Computed values

* Sn2PtSSe5, sheet, +4.5% biaxial strain in its plane: DFT-PBE (remark: doubtful) electron affinity 4.75 eV